compound; symmetry; theory; bulk modulus B_0 [GPa]
RbLi2I3; Imm2; r²SCAN+rVV10; 12
Li2CrO3; C2/c; r²SCAN+U; 93
Ti4ScN5; R-3m; r²SCAN; 279
WNpO6; R-3; r²SCAN+U; 38
Be2Ge2As3P; C2; r²SCAN; 80
Pb4Lu2O7; Iba2; r²SCAN; 23
Sc7B8O3; P-6m2; r²SCAN; 191
RuTcY; Ima2; r²SCAN; 143
KTaMoO6; P3; r²SCAN; 52
AlNi2Li; Fm-3m; r²SCAN+rVV10; 133
Al3SiP2ON7; Pm; r²SCAN; 208
Sn2Rb2O3; Pmmn; r²SCAN; 25
ZnBPO; R3m; r²SCAN; 144
AlGaBaLiNaO2N2; P2/m; r²SCAN; 100
SnBi3Ba4O12; Im-3m; r²SCAN; 130
Be10O7N2; R3m; r²SCAN; 222
Mn3FeGe2; Ibam; r²SCAN; 94
Be13Pt3LuLi; P3m1; r²SCAN; 146
cubic hafnium molybdate; P2_13; r²SCAN; 90
NiMgLi3O2F3; P2/m; r²SCAN; 109
Be3Zn4MgTe8; P-4; r²SCAN; 51
Sr3BaCs4As4O12; R3; r²SCAN; 32
Ge4Te3Se; R-3m; r²SCAN+rVV10; 28
GaSi2P; R3m; r²SCAN; 90